Simulation summary

Q: What does r2SCAN meta-GGA give for tetragonal Ir2WO6 [P42/mnm]?
A: The volume is 11.0 Å³ per atom.